Calculated properties

At the HISS level, the (11-20) surface of Ta4SnC2As (space group P-6m2) (4.9 Å film) shows a calculated electronic band gap of 0.0 eV.